Hf7 N8 in P-1; r2SCAN; shear elastic modulus: 170 GPa; modulus of elasticity in tension: 415 GPa
Ca2 Mg1 Pd13 Si2 in R3m; r2SCAN; shear elastic modulus: 18 GPa; modulus of elasticity in tension: 50 GPa
SrCa5Cd2O8 in Cmmm; r2SCAN; shear elastic modulus: 70 GPa; modulus of elasticity in tension: 176 GPa
Cu1 Li1 Mg10 Te27 Zn16 in R3m; r2SCAN; shear elastic modulus: 19 GPa; modulus of elasticity in tension: 49 GPa
Y3AgSiSe7 in R3; r2SCAN+rVV10; shear elastic modulus: 23 GPa; modulus of elasticity in tension: 58 GPa
CuFe6Cr2Te6 in P-1; r2SCAN; shear elastic modulus: 20 GPa; modulus of elasticity in tension: 53 GPa
N4 Ta2 Zr3 in P63/mmc; r2SCAN; shear elastic modulus: 135 GPa; modulus of elasticity in tension: 348 GPa
karrooite (magnesium dititanate); r2SCAN+U; shear elastic modulus: 80 GPa; modulus of elasticity in tension: 208 GPa [measured: Young's modulus 250 GPa (298 K)]
Hg3 S2 Te1 in Cc; r2SCAN+rVV10; shear elastic modulus: 13 GPa; modulus of elasticity in tension: 36 GPa
Sr3Mg2RuO3 in P4/nmm; r2SCAN; shear elastic modulus: 51 GPa; modulus of elasticity in tension: 130 GPa
O7 Pt2 Sc2 in C2/c; r2SCAN; shear elastic modulus: 57 GPa; modulus of elasticity in tension: 152 GPa
Ni6 Pt5 in P1; r2SCAN; shear elastic modulus: 87 GPa; modulus of elasticity in tension: 229 GPa
K1 N8 Ti6 in P21/m; PBEsol; shear elastic modulus: 49 GPa; modulus of elasticity in tension: 131 GPa
GdCuO2 in R-3m; r2SCAN; shear elastic modulus: 33 GPa; modulus of elasticity in tension: 90 GPa
Bi1 O6 Rh3 in C2/m; r2SCAN; shear elastic modulus: 54 GPa; modulus of elasticity in tension: 142 GPa
NbCF in P4/mmm; r2SCAN; shear elastic modulus: 126 GPa; modulus of elasticity in tension: 315 GPa
Cs2 S3 Sn1 in C2/m; r2SCAN+rVV10; shear elastic modulus: 6 GPa; modulus of elasticity in tension: 15 GPa
Sc2 Se3 Si2 Te3 in P1; r2SCAN; shear elastic modulus: 13 GPa; modulus of elasticity in tension: 31 GPa
Ga3 Ni2 in P3m1; r2SCAN; shear elastic modulus: 66 GPa; modulus of elasticity in tension: 170 GPa
C6 Mo1 Sb2 Ti8 in Cm; r2SCAN; shear elastic modulus: 100 GPa; modulus of elasticity in tension: 248 GPa
Ge2 Os5 Ti3 in I4/m; r2SCAN; shear elastic modulus: 141 GPa; modulus of elasticity in tension: 361 GPa
Hf3 Li2 Te7 in R3; r2SCAN+rVV10; shear elastic modulus: 19 GPa; modulus of elasticity in tension: 47 GPa
In3 Pt5 in R3m; r2SCAN; shear elastic modulus: 57 GPa; modulus of elasticity in tension: 151 GPa
Cs2 Cu2 I6 Mg1 in P21/m; r2SCAN+rVV10; shear elastic modulus: 5 GPa; modulus of elasticity in tension: 14 GPa
Cu49 Ge6 Tc1 in Pm; r2SCAN; shear elastic modulus: 49 GPa; modulus of elasticity in tension: 133 GPa
Ca1 Ge3 Tb1 in P21/m; r2SCAN; shear elastic modulus: 32 GPa; modulus of elasticity in tension: 82 GPa
N6 Ta1 Y5 in C2/c; r2SCAN; shear elastic modulus: 142 GPa; modulus of elasticity in tension: 342 GPa
BaLaO in P4/nmm; r2SCAN; shear elastic modulus: 13 GPa; modulus of elasticity in tension: 33 GPa
Cu35 Ge4 Ni1 in Pmm2; PBEsol; shear elastic modulus: 52 GPa; modulus of elasticity in tension: 140 GPa
F1 Pb3 Sr5 in I4/mcm; r2SCAN; shear elastic modulus: 22 GPa; modulus of elasticity in tension: 53 GPa
CaTa4O11 in P6322; r2SCAN; shear elastic modulus: 56.9 GPa; modulus of elasticity in tension: 155 GPa
Lu2 Re2 Ta2 W3 in I4/mmm; r2SCAN+rVV10; shear elastic modulus: 85 GPa; modulus of elasticity in tension: 215 GPa